Computed values

Within DFT-r2SCAN, interstitial C paired with Cu substituting for Ru in hexagonal Ru (ruthenium) (space group P6_3/mmc, hexagonal) (cell with 96 lattice sites, defect–defect distance 1.96 Å, 4 bridging host atoms, C 5-fold coordinated to Ru) (remark: not checked against measurements) is found to have a binding energy (positive for attraction) of 0.205 eV.